With r2SCAN with semicore states, we obtain for an O atom (bonded to 1 In, 1 Ga and 2 Zn at 1.95 to 2.26 Å) in amorphous In-Ga-Zn oxide (In:Ga:Zn = 2:1:3) (defect-free, quenched sample 5) (remark: such values missed their lab check; a learned potential made the glass) a quadrupole coupling C_Q of ¹⁷O of 2.40 MHz. With HSE06 on r2SCAN geometries, we obtain for an O atom (bonded to 3 Ga; 2.79 Å from the defect) at interstitial H (charge -1; as a hydroxyl; nearest metals Ga at 2.6 Å, Ga at 2.6 Å, Ga at 2.7 Å, Ga at 2.8 Å and Ga at 3.0 Å) in a-InGaO (In:Ga = 1:5) (remark: such values missed their lab check; a learned potential made the glass; metals trap two of the electrons, and in HSE06 such forms are almost never as stable as charge +1; includes a lasting rearrangement of the glass) a quadrupole coupling C_Q of ¹⁷O of 6.21 MHz.